First-principles data

crystal & symmetry & system & theory & remark & result & measured \\
\hline
CuCdSn2O4 & Amm2 & - & DFT-PBE & - & density 6.185 g/cm³; mean distance to the nearest neighbour 2.102 Å; lattice constant a 3.196 Å; lattice constant b 9.323 Å; lattice constant c 8.602 Å; mean distance from the Cu site to its 4 nearest neighbours 2.054 Å & - \\
Sc$_2$CS & P3m1 & (0001) plane strained biaxially by -2.25% & DFT-PBE & - & calculated band gap 1.15 eV & - \\
Cr2PbGeI2 & - & sheet & DFT-PBE & - & largest spin moment on one atom 3.922 μB & - \\
LiV$_8$GaO$_{16}$ & P$\bar{1}$ & - & PBE+U & - & magnetic moment 0.00 μB per atom & - \\
FeZnPBr & Pm & -0.8% biaxial strain in the (100) plane & DFT-PBE & - & magnetic moment 0.00 μB per atom & - \\
ordered Sn$_{0.1}$Si$_{0.4}$Ge$_{0.5}$ & R3m & (0001) plane strained biaxially by +2% & DFT-PBEsol & - & volume 23.3 Å³ per atom & - \\
La$_4$CuCrO$_8$ & P4/mmm & - & PBE+U & - & formation energy -3.19 eV per atom & - \\
tungstia & P$\bar{4}$2$_1$m & (001) plane strained biaxially by +1% & PET-OMat-S (machine-learned potential) & doubtful & energy relative to the unstrained cell 4.372 meV/atom; mean in-plane stress, positive in tension 4.184 GPa & - \\
Pd$_4$Se & P$\bar{4}$2$_1$c & - & PET-OMat-S (machine-learned potential) & - & volume 16.2 Å³ per atom & - \\
Zn$_4$InAlO$_7$ & P6$_3$/mmc & - & SevenNet-l3i5 (machine-learned potential) & - & formation energy -1.76 eV per atom & - \\
Sc2Ge2Se5 & - & sheet, +1% biaxial strain in its plane & r2SCAN+rVV10 & - & ionization energy 5.89 eV & - \\
BaFeO$_3$ & Pm$\bar{3}$m & spin-restricted & WC & doubtful & density of states within about 0.4 eV of the Fermi level 1.181 states/eV per atom & - \\
ZrTaCu$_2$ & Pmma & - & EAM (force field) & doubtful: it relaxed to a cell whose proportions differ from the given one's by over 8% & volume 15.3 Å³ per atom & - \\
PbSnBr2I2 & R3m & - & DFT (LDA) & - & electron effective mass 0.33 electron masses & - \\
BaMg$_4$Si$_3$ & P4/mmm & - & DFT-PBEsol & - & density of states within about 0.2 eV of the Fermi level 0.195 states/eV per atom & - \\
Co$_3$IrSi$_4$ & R3 & - & DFT-PBEsol & - & formation energy -0.70 eV per atom & - \\
Ag14Fe2O9 & P-3 & - & PBE+U & - & volume 15.1 Å³ per atom & - \\
MnCdSn$_2$O$_6$ & R3 & - & MACE-MPA-0 (machine-learned potential) & - & elastic constant C44 33.67 GPa; Poisson's ratio (Hill average) 0.347; longitudinal speed of sound in a polycrystal 5.625 km/s; transverse speed of sound in a polycrystal 2.724 km/s; elastic Debye temperature 387.8 K & - \\
ordered NbAs$_{0.25}$P$_{0.75}$ & P1 & - & PET-MAD-S 1.6 (machine-learned potential) & - & bulk modulus 166 GPa & - \\
ordered Mg$_{0.5}$Zn$_{0.5}$Se & R3m & - & DFT (LDA) & - & volume 23.3 Å³ per atom & - \\
KHgSb & P6$_3$mc & - & DFT-PBEsol & without LO-TO splitting & highest zone-center phonon 128 cm⁻¹ & - \\
nickel & Fm$\bar{3}$m & spin-restricted & DFT (r2SCAN) & - & energy relative to the ferromagnetic start 114.8 meV per Ni atom & - \\
CsI & Fm-3m & -1.5% biaxial strain in the (001) plane & HSE06@PBE & - & calculated smallest direct gap 4.980 eV & unstrained CsI (B2 (CsCl-type), Pm-3m): band gap = 6.3 eV \\
In$_2$GaSb$_3$ & P$\bar{3}$m1 & - & DFT-PBE & - & volume 27.4 Å³ per atom & - \\